Task: estimate the HSE06 hybrid DFT result for C on B's site in h-BN (P63/mmc) (at the measured lattice, charge 0, spin 1/2, about C3v symmetry, nucleus: B with 3 N at 1.44 to 1.45 Å, 3.54 Å from the atom with the most spin, mean of 3 alike) (remark: in a test radical the isotropic part was over 25% off the all-electron value).
Answer: principal ¹¹B hyperfine value (smallest in size) -0.44 MHz, principal ¹¹B hyperfine value (middle in size) -0.52 MHz, principal ¹¹B hyperfine value (largest in size) 1.07 MHz and core-polarization part of the isotropic ¹¹B hyperfine coupling -0.07 MHz

Task: estimate the HSE06 hybrid DFT result for the B–B complex (B_Si–B_Si) in beta-Si3N4 (charge -1, spin 1/2, about Cs symmetry, nucleus: B with 4 N at 1.56 to 1.73 Å, part of the defect, 1.73 Å from the atom with the most spin) (remark: in a test radical the isotropic part was over 25% off the all-electron value).
Answer: principal ¹¹B hyperfine value (smallest in size) -13.1 MHz, principal ¹¹B hyperfine value (middle in size) -18.2 MHz, principal ¹¹B hyperfine value (largest in size) -19.1 MHz and core-polarization part of the isotropic ¹¹B hyperfine coupling 1.85 MHz

Q: What does HSE06 hybrid DFT give for B on Si's site in HfSiO4 (I41/amd) (charge +1, spin 1, about C2v symmetry, nucleus: B with 4 O at 1.41 to 1.55 Å, part of the defect, 1.55 Å from the atom with the most spin) (remark: a lower, rearranged state exists; in a test radical the isotropic part was over 25% off the all-electron value)?
A: The principal ¹¹B hyperfine value (smallest in size) is -17.6 MHz, the principal ¹¹B hyperfine value (middle in size) is -17.8 MHz, the principal ¹¹B hyperfine value (largest in size) is -21.5 MHz and the core-polarization part of the isotropic ¹¹B hyperfine coupling is 1.83 MHz.

Task: estimate the HSE06 hybrid DFT result for the B–H complex (B_C–H_i) in 4H-SiC (4H polytype, charge -1, spin 1/2, on the quasi-cubic site of C, about Cs symmetry, nucleus: B with 1 H at 1.31 Å and 4 Si at 1.93 to 1.99 Å, part of the defect, 1.31 Å from the atom with the most spin) (remark: this charge is never the stable one; rough, as it's sensitive to the k-mesh; in a test radical the isotropic part was over 25% off the all-electron value).
Answer: principal ¹¹B hyperfine value (smallest in size) 17.3 MHz, principal ¹¹B hyperfine value (middle in size) 20.1 MHz, principal ¹¹B hyperfine value (largest in size) 27.6 MHz and core-polarization part of the isotropic ¹¹B hyperfine coupling -2.05 MHz

Task: estimate the HSE06 hybrid DFT result for the B–C complex (B_Si–C_O) in alpha-quartz SiO2 (P3_221, No. 154) (charge 0, spin 1/2, about C1 symmetry, nucleus: B with 2 O at 1.35 to 1.36 Å and 1 C at 1.55 Å, part of the defect, 1.55 Å from the atom with the most spin) (remark: in a test radical the isotropic part was over 25% off the all-electron value).
Answer: principal ¹¹B hyperfine value (smallest in size) -30.1 MHz, principal ¹¹B hyperfine value (middle in size) -34.0 MHz, principal ¹¹B hyperfine value (largest in size) -37.4 MHz and core-polarization part of the isotropic ¹¹B hyperfine coupling 0.87 MHz

Task: estimate the HSE06 hybrid DFT result for the B–vacancy complex (B_Ge–v_Si) in zinc-blende Si0.5Ge0.5 (an ordered alloy, charge 0, spin 1/2, about Cs symmetry, nucleus: B with 3 Si at 2.03 Å, part of the defect, 4.38 Å from the atom with the most spin) (remark: in a test radical the isotropic part was over 25% off the all-electron value).
Answer: principal ¹¹B hyperfine value (smallest in size) -0.32 MHz, principal ¹¹B hyperfine value (middle in size) -0.58 MHz, principal ¹¹B hyperfine value (largest in size) 1.01 MHz and core-polarization part of the isotropic ¹¹B hyperfine coupling -0.17 MHz

Q: What does HSE06 hybrid DFT give for a substitutional B impurity at the Ga site in wurtzite GaN (charge +1, spin 1/2, about C3v symmetry, nucleus: B with 3 N at 1.53 Å, part of the defect, 2.75 Å from the atom with the most spin) (remark: in a test radical the isotropic part was over 25% off the all-electron value)?
A: The principal ¹¹B hyperfine value (smallest in size) is -0.97 MHz, the principal ¹¹B hyperfine value (middle in size) is -0.97 MHz, the principal ¹¹B hyperfine value (largest in size) is 1.04 MHz and the core-polarization part of the isotropic ¹¹B hyperfine coupling is 0.92 MHz.

Task: estimate the HSE06 hybrid DFT result for the B–S complex (B_Si–S_Si) in diamond cubic Si (charge 0, spin 1/2, about C3v symmetry, nucleus: B with 3 Si at 2.02 Å, part of the defect and with the most spin) (remark: probably depends on the cell's size; in a test radical the isotropic part was over 25% off the all-electron value).
Answer: principal ¹¹B hyperfine value (smallest in size) 13.4 MHz, principal ¹¹B hyperfine value (middle in size) 13.4 MHz, principal ¹¹B hyperfine value (largest in size) 57.7 MHz and core-polarization part of the isotropic ¹¹B hyperfine coupling -20.0 MHz